First-principles data

GGA-PBEsol predicts that Pd2AuCuSn4 (P312) has a formation enthalpy of -0.34 eV atom⁻¹.
rev-vdW-DF2 predicts that TiSn3TeS7 (Pm) has a formation enthalpy of -0.65 eV atom⁻¹.
DFT-LDA gives PSiF7 (P-1) a formation enthalpy of -2.55 eV atom⁻¹.
SCAN predicts that Ca4N2HBr (R-3m) has a formation enthalpy of -1.33 eV atom⁻¹.
HSE gives In2Ga2P2AsSb (C2) (remark: doubtful: it includes the strain energy of another functional's geometry) a formation enthalpy of -0.32 eV atom⁻¹.
r²SCAN+rVV10 gives WRh3 (P6_3/mmc) (remark: doubtful: it includes the strain energy of another functional's geometry) a formation enthalpy of -0.27 eV atom⁻¹.
MACE-MPA-0 (machine-learned potential) predicts that HgSnSeTe (Amm2) (remark: doubtful: it includes the strain energy of another functional's geometry) has a formation enthalpy of -0.14 eV atom⁻¹.
GGA-PBEsol gives Sr4ZnO5 (I4/m) a formation enthalpy of -2.44 eV atom⁻¹.
rev-vdW-DF2 gives C9H5N (P-1) (remark: doubtful: it includes the strain energy of another functional's geometry) a formation enthalpy of 0.30 eV atom⁻¹.
DFT-LDA predicts that a sheet of WTiSeS3 (remark: doubtful: it includes the strain energy of another functional's geometry) has a formation enthalpy of -0.96 eV atom⁻¹.
GGA-PBEsol gives ordered HfBr2.5Cl0.5 (Amm2) (remark: doubtful: it includes the strain energy of another functional's geometry) a formation enthalpy of -1.59 eV atom⁻¹.
SOGGA gives CdSn3Se4 (R-3m) (R3m order with 12% unlike pairs) (remark: doubtful: it includes the strain energy of another functional's geometry) a formation enthalpy of -0.44 eV atom⁻¹.
PET-MAD-S 1.6+D3(BJ) (machine-learned potential) predicts that C5H5Br3GaN (P2_1/c) has a formation enthalpy of -0.38 eV atom⁻¹.
SOGGA predicts that Pb2Sn4MgCdTe8 (Fmmm) has a formation enthalpy of -0.36 eV atom⁻¹.
GGA-PBEsol gives MnPtPd2 (P4/mmm) a formation enthalpy of -0.24 eV atom⁻¹.
HSE gives AlIr2Cu21 (P2/m) a formation enthalpy of -0.02 eV atom⁻¹.